trigonal N$_{2}$Nd$_{3}$ (P$\bar{3}$m1, No. 164)
functional: DFT (r2SCAN)
formation enthalpy: -1.27 eV/atom

Ni3RhSi4 (Pmn21)
functional: phonons alone in r²SCAN, at 300 K
electronic mean free path ℓ at T = 300 K calculated with r²SCAN: 6.9 nm

monoclinic Bi$_{2}$O$_{11}$Te$_{4}$ (C2/c, No. 15)
functional: hybrid DFT (HSE06)
remark: without LO-TO splitting
top zone-centre optical mode: 794 1/cm

rhombohedral CuNi$_{2}$Si$_{4}$ (R$\bar{3}$m, No. 166)
functional: DFT (r2SCAN)
mass per unit volume: 5.33 g/cm³
formation energy with respect to competing phases: 260 meV atom⁻¹
cohesive energy per atom: 4.61 eV/atom
electronic density of states at the Fermi level N(E$_{F}$): 0.37 per eV per atom

monoclinic AuCa$_{4}$Rh (C2/c, No. 15)
functional: DFT (r2SCAN)
bulk modulus K: 35 GPa

rhombohedral CFe$_{3}$Ga (R$\bar{3}$m, No. 166), j: 0.3, double counting: fixed, bands: r2scan, kelvin: 600
functional: r²SCAN+DMFT at 600 K with J = 0.3 eV and a fixed double counting, paramagnetic, with an assumed rate for phonons
remark: with mostly assumed scattering
DMFT resistivity in the paramagnetic state at 600 K: 78 μΩ-cm

cubic MnTi$_{3}$ (210) (Fm$\bar{3}$m, No. 225)
functional: DFT (r2SCAN)
remark: perhaps lowered by a distortion
γ$_{surf}$: 2.07 J m-2

orthorhombic Cs$_{2}$F$_{6}$Pa (Cmcm, No. 63)
functional: r²SCAN+rVV10
formation enthalpy: -3.74 eV/atom